DFT results

Formula  Symmetry  System  Theory  Remark  Result
fcc Au(111) / bcc Mo(110) junction  -  stacking listed from the bottom, 14:15 coincidence supercell, up to 1% strain, close-packed rows aligned  r²SCAN + Landauer transport  this method missed its lab check; an idealized interface  specific resistance 1.87 fΩ m²; mean electron reflection probability (incident from the lower Au) 59.3 %; mean electron reflection probability (incident from the upper Mo) 70.2 %; Landauer conductance per area 0.3458 ×10¹⁵ S/m²
titanium-doped HfO2, antipolar orthorhombic phase (Pbca), dopant concentration 6.25% of cation sites  -  epitaxially strained to the (001) plane of the polar phase at -2% biaxial strain, in its own lowest-energy orientation, single Hf30Ti2O64 SQS  r²SCAN+rVV10  -  volume per cation site 32.63 Å³; mean in-plane stress (positive if tensile) 0.8 GPa
gaseous ZrCl3(SH)  -  -  PBE0-D3(BJ)  -  Zr-Cl distance (centre to ligand) 2.323 Å; Zr-S distance (centre to ligand) 2.412 Å; intrinsic atomic orbital charge on the central Zr 1.22 e; Bader charge on the central Zr 2.31 e
gaseous [Ca(OH)2]2  -  -  PBE0-D3(BJ)  -  dipole moment 0.04 D; HOMO energy -7.05 eV; calculated HOMO-LUMO gap 5.93 eV; zero-point energy 135.6 kJ/mol; standard entropy at 298 K 414 J/(mol K); harmonic wavenumber of the strongest infrared band 588 cm-1
inward hopping of H at the W (110) facet  -  hydrogen coverage 1.8 nm⁻², from the most favorable site on the surface to the most favorable one at most 2.15 Å beneath it  RPBE on rescaled rev-vdW-DF2 geometries  -  overall barrier (without zero-point energy) 1.76 eV
wurtzite ZnO  -  P_O, -1 charge state, 1 × 10²⁰ defects per cm³, excluding phonon scattering by free carriers  HSE06 (partly with r²SCAN force constants) + T-matrix and Boltzmann transport  the same calculation in r2SCAN missed its lab check on dopants that give free carriers; the defect's scattering is probably a little low; the change in the bonds probably reaches beyond the atoms calculated  mean phonon-defect scattering rate (1.5 THz) 3.8 ns⁻¹; mean phonon-defect scattering rate (2 THz) 22 ns⁻¹; mean phonon-defect scattering rate (3 THz) 55 ns⁻¹; mean phonon-defect scattering rate (4 THz) 52 ns⁻¹
AlN with 16.7% cation-site La doping in the layered-hexagonal (h-BN-type) phase, layers held planar  -  pinned to the wurtzite polymorph's (0001) surface mesh, biaxial in-plane strain of +1%, cation disorder from a single Al40La8N48 SQS  r²SCAN+rVV10  not checked against measurements  lattice constant a 3.278 Å; lattice constant c 5.007 Å
interstitial K in PSG, P/Si = 0.125  -  q = +1, EF = Eg/2 above the VBM, average of the lowest-energy sites of all cells  r²SCAN+rVV10 on r²SCAN geometries  not checked against measurements; the glass is a bond-switching model  solution energy (against bulk K) -2.68 eV; solution energy (against a free K atom) -3.60 eV
cubic Sc2O3  Ia-3  V_O, ground-state configuration in each charge state  r2SCAN meta-GGA  not checked against measurements  relaxation volume (charge 0) 0.2 Å³; slope of the formation energy with tensile biaxial strain in the (001) plane (charge 0, minimum over orientations) -10 meV/%; slope of the formation energy with tensile biaxial strain in the (001) plane (charge 0, maximum over orientations) 7 meV/%; slope of the formation energy with tensile strain under uniaxial stress along [110] (charge 0, minimum over orientations) -10 meV/%; slope of the formation energy with tensile strain under uniaxial stress along [110] (charge 0, maximum over orientations) 3 meV/%
gas-phase dissociative ionization e⁻ + InMe2(NSi2H6) → InMe(NSi2H6)⁺ + CH3 + 2 e⁻  -  -  B2GP-PLYP-D3(BJ)//ωB97X-D3(BJ)  not checked against measurements  thermochemical threshold energy at 0 K 8.92 eV
PSG with a 1:8 P:Si atomic ratio (modeled as Si32P4O74)  -  reaction P-O + NH3 → P-NH2 + H-O of one molecule with one P-O bond, single representative site, bond length 1.56 Å, bond angle 143° at the leaving O, nearest neighbors 4 O for the attacked P and 1 P and 1 Si for the leaving O  PBE0-D3(BJ) on r²SCAN+rVV10 geometries  not checked against measurements; the glass is a bond-switching model; other bonds change too  energy of the molecule beside the bond before it reacts (relative to the free gas and the empty glass) -0.58 eV
low-density a-InGaZnO4 model with ρ = 5.24 g·cm⁻³  -  O atom (bonded to 3 In; 3.32 Å from the defect) at interstitial H (charge +1; as a hydroxyl; nearest metals Ga at 2.5 Å, Zn at 2.7 Å, In at 2.9 Å, Ga at 3.0 Å and In at 3.0 Å)  r2SCAN meta-GGA  not checked against measurements; a learned potential made the glass; without the cell's charged background, about 0.2 eV higher per unit of positive charge; with the core hole its sign may differ  initial-state O 1s binding-energy shift (relative to its element's mean in the defect-free film) 0.22 eV; initial-state O 1s binding-energy shift (relative to the same atom without the defect) 0.17 eV
Ge dangling bond back-bonded to three Ge atoms near the GeO2/Ge(001) interface  -  0.9 Å into the Ge from interface 1, total charge +1, reaction: Ge-H + H on an anion → bare Ge + H2  r2SCAN meta-GGA  one path at one site in one model; the end is hardly a minimum; a lower spin state wasn't relaxed; not checked against measurements  energy of the final state relative to the neutral dangling bond alone, H2 in the gas and a hole at the valence edge of Ge 0.55 eV
rutile GeO2  P42/mnm  As on Ge's site next to a vacancy of O, in its lowest form at each charge  DD-r²SCAN  its two charges lie on unlike sites or axes; not checked against measurements  transition level above valence band (+1/-1) 4.41 eV; pressure coefficient of the transition level's height above the valence band (+1/-1) 10 meV/GPa; pressure coefficient of the transition level's depth below the conduction band (+1/-1) 43 meV/GPa
amorphous SiBCN with 8 at.% H (Si28B24N54C8H10 model)  -  one CO2 molecule, one cell's bottleneck, ring composition 5 Si, 4 B, 1 C, 8 N, center 1.32 Å from the nearest unperturbed host atom, shortest guest–host distance 2.04 Å (O–H)  rev-vdW-DF2 on r²SCAN+rVV10 geometries  not checked against measurements; the glass is a bond-switching model; for the intact gas, which may also react with the glass  barrier to permeation (highest point of the easiest path through the glass, relative to the free gas) 0.95 eV; barrier to diffusion (highest point of the easiest path through the glass, relative to the lowest site) 1.38 eV
clean (110)-oriented InAs surface  -  reaction Ga(CH3)3(g) → Ga(CH3)2* + CH3* (dissociative adsorption; Ga(CH3)2 goes to the As atom and CH3 to the In atom) at two bonded surface atoms (bare In and bare As), periodic surface cell, 1.57 nm²  transition-state theory on r²SCAN+rVV10  this method missed its lab check on barriers  log10 of the rate of crossing the barrier in s⁻¹ (from the gas at 1 Torr, per free site, 400 °C) 3.7; log10 of the rate of crossing the barrier in s⁻¹ (from the gas at 1 Torr, per free site, 550 °C) 3.0; log10 of the rate of crossing the barrier in s⁻¹ (from the gas at 1 Torr, per free site, 700 °C) 2.5; log10 of the rate constant of crossing the barrier in s⁻¹ (from the adsorbed state, 400 °C) 9.4; log10 of the rate constant of crossing the barrier in s⁻¹ (from the adsorbed state, 550 °C) 10.0; log10 of the rate constant of crossing the barrier in s⁻¹ (from the adsorbed state, 700 °C) 10.4
3C-SiC  F-43m  Ge on C's site, neutral  DFT (PBEsol)  -  distance from Ge to Si (the 4 nearest Si) 2.17 Å; stretching force constant between Ge and Si (the 4 nearest Si) 16.6 eV/Å²
alpha-quartz SiO2  P3221  C on O's site next to C on O's site, charge +1, spin 1/2, about C1 symmetry, nucleus: Si with 3 O at 1.59 to 1.60 Å and 1 C at 1.88 Å, 3.08 Å from the atom with the most spin  PBEsol on HSE06 geometries  this charge is never the stable one  net spin on the atom (in its Voronoi cell) 0.041 electrons
CF3 on the bare ruthenium (0001) surface  -  molecular adsorbate, areal density 0.99 nm⁻²  r²SCAN+rVV10  -  shortest bond from adsorbate C to surface Ru 2.09 Å; largest change in C-F bond length on adsorption 0.097 Å
bare a-Al2O3  -  surface Al atom (bonded to 3 O, and to Cl of the adsorbate; 0.2 Å below the adsorbate-free surface's top heavy atom) beside intact adsorbed HfCl4, at a coverage of 0.90/nm²  r²SCAN ΔSCF on r²SCAN+rVV10 geometries  its lab check passed, but had no case like this; one small patch, and a learned potential made the glass; its calibration, in a metal, may not carry over; at best metastable, as a reacted form is lower  core-level Al 2p3/2 binding energy (from the vacuum level of the adsorbate-free surface, calibrated to one measured line) 80.06 eV
a-HfO2 (6.7 OH/nm²)  -  reaction O-H* + MoCl5 → O-MoCl4* + HCl at a full inhibitor layer of aniline (bound by aniline + OH* → C6H6N* + H2O; 4.2 per nm²), simulation cell cross-section 1.19 nm²  r²SCAN+rVV10  not checked against measurements; one patch of a glass that a learned potential made; the adsorbed precursor is ionized, so this holds only at about one per cell  activation barrier (from the adsorbed state) 2.56 eV
the gas-phase reaction Al(CH3CH(CH2)CH3)2Br → AlH(CH3CH(CH2)CH3)Br + CH3C(CH2)CH3  -  -  CCSD(T)//PBE0-D3(BJ)  the same calculation in ωB97M-V missed its lab check on main-group barriers  activation enthalpy at 298 K (one step) 114.6 kJ/mol
β-Si3N4  P6_3/m  Sc_Si, q = -1, without phonon-carrier scattering, orientational average  HSE06 (partly with r²SCAN force constants) + T-matrix and Boltzmann transport  the same calculation in r2SCAN missed its lab check on dopants that give free carriers; the defect's scattering is probably a little low; this method makes the pure crystal's conductivity far too high  lattice thermal conductivity at 300 K (1e17 defects/cm³) 204 W/(m K); lattice thermal conductivity at 300 K (1e18 defects/cm³) 198 W/(m K); lattice thermal conductivity at 300 K (1e19 defects/cm³) 161 W/(m K); lattice thermal conductivity at 300 K (1e20 defects/cm³) 81.2 W/(m K)
substitutional silicon on the carbon site in the vicinity of the polar-face 4H-SiC/SiO2 interface  -  1.1 Å deep in 4H-SiC from interface 1, SiO2 on the (0001) Si face, 4-fold Si-coordinated site  TASK  one site in one model; the same calculation in HSE06 missed its lab check  effective correlation energy U (charge +1) 0.62 eV
cerium-doped ZrO2, antipolar orthorhombic phase (Pbca), dopant concentration 6.25% of cation sites  -  epitaxially strained to the (001) plane of the polar phase at -1% biaxial strain, in its own lowest-energy orientation, single Zr30Ce2O64 SQS  r²SCAN+rVV10  not checked against measurements  shortest edge of the pseudocubic cell 5.037 Å; middle edge of the pseudocubic cell 5.134 Å; longest edge of the pseudocubic cell 5.236 Å
clean Si(111)-2×2 with adatoms  -  band of the symmetric Si-H stretch of SiH2 bonded to Cl and Si (one mode per cell) at the reacting site after the step SiH2Cl2(g) → SiH2Cl* + Cl* (at an adatom and the nearest rest atom (bare Si and bare Si)), 1.5 nm² cell  DFT (PBEsol)  not checked against measurements; the product may have lower forms; rough, from few k-points  infrared intensity (per cell, summed over both in-plane directions) 49 km/mol
perovskite SrTiO3 with 4 Sr replaced by Y and 4 Ti by Al in a supercell of 8 formula units  -  single stress-free SQS cell, P1, axes apc ≤ bpc ≤ cpc  r²SCAN+rVV10  this method missed its lab check; the cell is polar, so this may be a frozen ferroelectric's response; omits the quantum motion that keeps real SrTiO3 non-polar  soft-mode frequency along a 143 cm-1; soft-mode frequency along b 176 cm-1; soft-mode frequency along c 69 cm-1; soft-mode share of the ionic permittivity along a 0.16; soft-mode share of the ionic permittivity along b 0.08; soft-mode share of the ionic permittivity along c 0.23
the gas-phase dissociative ionization e⁻ + GaH(AsH3) → Ga(AsH3)⁺ + H + 2 e⁻  -  -  CCSD(T)//ωB97X-D3(BJ)  not checked against measurements  thermochemical threshold energy at 0 K 8.23 eV
YSi  Cmcm  no deviation from stoichiometry  PBEsol + transition-state theory with r²SCAN vibrations  the same calculation in r2SCAN missed its lab check on diffusion in compounds; a lower path may exist  Arrhenius activation energy at 300 °C of the net-transport (not tracer) diffusivity of Si (along a) 4.18 eV; log10 of the net-transport (not tracer) diffusivity of Si in cm²/s at 100 °C (along a) -56.6; log10 of the net-transport (not tracer) diffusivity of Si in cm²/s at 300 °C (along a) -36.9; log10 of the net-transport (not tracer) diffusivity of Si in cm²/s at 400 °C (along a) -31.4
formation of Si(OH)3(OC(O)(CH3)) and SiH3(NH2) from CH3COOH and Si(OH)3(NHSiH3) in water  -  non-ionized species at 1 mol·L⁻¹ in pure water, solvent not modeled explicitly  LC-ωPBE-D3(BJ)/SMD//B3LYP-D4  checked against only a few measurements  Gibbs energy of reaction at 25 °C -9.5 kJ/mol
aqueous SiF3-CH2SiH3 + H2O reaction (Si–C cleavage, cluster model of SiC or SiCO)  -  associative reaction in pure water with 3 more waters included explicitly  PBE0-D3(BJ)/SMD//B3LYP-D4  this method missed its lab check  Gibbs energy of the product complex relative to the separated reactants (25 °C) -45.1 kJ/mol
interstitial Ga atom in organosilicate glass (SiCOH) with CH3:Si = 1:1  -  in charge state +1, mean value across supercells  PBEsol on r²SCAN geometries  not checked against measurements; the glass is a bond-switching model  barrier to migrate 10 Å from its lowest site 0.78 eV